Simulation summary

r²SCAN run on a-InGaZnO4 model prepared by cooling at 3 K/ps, In atom (neighbours O at 2.09, 2.14, 2.20, 2.24, 2.27 and 2.58 Å; nearest metal Ga at 3.14 Å; 4.97 Å from the defect) at an O vacancy holding one H (charge 0; as H on metal; the missing O was bonded to 1 In, 1 Ga and 1 Zn; nearest metals Ga at 2.0 Å, In at 2.0 Å, Zn at 2.1 Å, Zn at 2.8 Å and Ga at 3.0 Å) (remark: not checked against measurements; a learned potential made the glass; it may ionize in a larger cell; this method's Ga and In couplings were 30 to 70% too small in two measured radicals; the isotropic part lacks core polarization; this form is never the stable one in HSE06) finished: isotropic ¹¹⁵In hyperfine coupling = 149 MHz, principal ¹¹⁵In hyperfine value (smallest in size) = 148 MHz, principal ¹¹⁵In hyperfine value (middle in size) = 149 MHz, principal ¹¹⁵In hyperfine value (largest in size) = 151 MHz